Computed values

[PET-OMat-S (machine-learned potential)] Ru2NiPtO8 (Immm, no. 71), in the Ru2PdPtO8 lattice: lowest optical phonon frequency at Γ (imaginary shown as negative) = 161.9 1/cm
[PET-OMat-S (machine-learned potential)] Sc3IrGa2Al3 (P-62m, no. 189): C44 = 87.58 GPa, VRH Poisson's ratio = 0.222, isotropic aggregate V_P = 5.768 km/s, transverse acoustic velocity v_T in polycrystalline form = 3.449 km/s, θ_D from elastic constants = 434.9 K
[HSEsol] MgTiCuIn (P4mm, no. 99): DOS near E_F (about ±0.2 eV) = 0.508 states/eV per atom, Fermi-surface average of v_F = 4.013 10⁵ m/s
[MS-B86bl] Ti4C5 (I4/m) (remark: doubtful: it includes the strain energy of another functional's geometry): E_form = -0.1 eV per atom
[r2SCAN meta-GGA] InGa2Ge (R-3m, no. 166): crystal density = 6.599 g/cc, average nearest-neighbor distance = 2.953 Å, average distance from the Ge site to its 12 nearest neighbors = 2.996 Å
[DFT (PBEsol)] Pb2CaSnTe4 (P2/m, no. 10) (remark: doubtful): m_e* = 0.12 m0
[MVS] Ca3LaY3O9 (R3, no. 146): m_e* = 0.58 m0
[DFT (PBEsol)] ordered W0.75Mo0.25Si2 (P4/mmm, no. 123): DOS near E_F (about ±0.4 eV) = 0.114 states/eV per atom, shear modulus (VRH average) = 195.8 GPa, polycrystalline Young's modulus (Hill) = 457.3 GPa, C11 = 430.5 GPa, C12 = 130.5 GPa, C13 = 99.28 GPa